compound  symmetry  system  theory  result  experiment
LiCu3  Pm-3m  -  vdW-DF2  electronic DOS in a window of about ±0.2 eV centered on the Fermi energy 0.359 states/eV per atom  -
AgPtCu  P4/nmm  -  r2SCAN-L  electronic DOS in a window of about ±0.2 eV centered on the Fermi energy 0.366 states/eV per atom  -
Ba$_2$Rh$_2$Si$_3$Ge$_3$  C2, monoclinic  -2.25% uniaxial strain along [001], other dimensions held  BEEF-vdW  electronic DOS in a window of about ±0.2 eV centered on the Fermi energy 0.428 states/eV per atom; strain energy per atom 4.867 meV per atom; uniaxial stress (+ tensile, − compressive) -3.263 GPa  -
Hf$_2$S  P6$_3$/mmc, hexagonal  -  DFT-LDA  electronic DOS in a window of about ±0.2 eV centered on the Fermi energy 0.437 states/eV per atom  -
LaRu$_2$In$_2$C  P4/mmm, tetragonal  -  DFT (PBEsol)  electronic DOS in a window of about ±0.2 eV centered on the Fermi energy 0.549 states/eV per atom; Voigt–Reuss–Hill shear modulus 85.00 GPa; modulus of elasticity (Hill average) 212.8 GPa; stiffness matrix element C11 290.6 GPa; stiffness matrix element C12 116.1 GPa; stiffness matrix element C13 86.03 GPa  -
hexagonal close-packed Ir  -  -  DFT (PBEsol)  electronic DOS in a window of about ±0.2 eV centered on the Fermi energy 1.151 states/eV per atom; Voigt–Reuss–Hill shear modulus 161.7 GPa; modulus of elasticity (Hill average) 425.5 GPa; stiffness matrix element C11 663.0 GPa; stiffness matrix element C12 225.6 GPa; stiffness matrix element C13 254.3 GPa  Ir (fcc, Fm-3m): shear modulus 210 GPa, Young's modulus 538 GPa
Cu$_5$InGe  P4/mmm, tetragonal  -  DFT (PBEsol)  electronic DOS in a window of about ±0.2 eV centered on the Fermi energy 0.333 states/eV per atom; Voigt–Reuss–Hill shear modulus 35.57 GPa; modulus of elasticity (Hill average) 97.53 GPa; stiffness matrix element C11 168.6 GPa; stiffness matrix element C12 91.30 GPa; stiffness matrix element C13 114.7 GPa  -
Cu$_3$PS$_4$  P$\bar{4}$3m, cubic  -  DFT-LDA  electronic DOS in a window of about ±0.2 eV centered on the Fermi energy 0.163 states/eV per atom  -
TaTiN  P4/nmm, tetragonal  -  HSE06 hybrid DFT  electronic DOS in a window of about ±0.2 eV centered on the Fermi energy 0.420 states/eV per atom  -
Hf$_3$ZrSn$_2$  P$\bar{4}$m2, tetragonal  -1.5% biaxial strain in the (001) plane  vdW-DF-cx  electronic DOS in a window of about ±0.2 eV centered on the Fermi energy 0.647 states/eV per atom; strain energy per atom 5.039 meV per atom; average in-plane stress (tensile positive) -2.298 GPa  -
CaAgAs  I4/mmm, tetragonal  -  HSE06 hybrid DFT  electronic DOS in a window of about ±0.2 eV centered on the Fermi energy 0.226 states/eV per atom  -
PbGeTe$_4$  I422, tetragonal  +0.5% biaxial strain in the (001) plane  LDA+SOC  electronic DOS in a window of about ±0.2 eV centered on the Fermi energy 0.213 states/eV per atom  -
Nb$_2$Ru$_5$Ir  Amm2, orthorhombic  -  r2SCAN+D3(BJ)-ATM  electronic DOS in a window of about ±0.2 eV centered on the Fermi energy 1.230 states/eV per atom  -
TaVC$_2$  Pmmn, orthorhombic  -  AM05  electronic DOS in a window of about ±0.2 eV centered on the Fermi energy 0.458 states/eV per atom  -
Zr2Si  I4/mcm  -1.6% biaxial strain in the (001) plane  DFT (PBEsol)  electronic DOS in a window of about ±0.2 eV centered on the Fermi energy 0.551 states/eV per atom; strain energy per atom 7.877 meV per atom; average in-plane stress (tensile positive) -4.056 GPa  -
Ba3Sr  Pm-3m  -  r2SCAN meta-GGA  electronic DOS in a window of about ±0.2 eV centered on the Fermi energy 1.519 states/eV per atom; mean magnitude of the group velocity on the Fermi surface 1.871 10⁵ m/s  -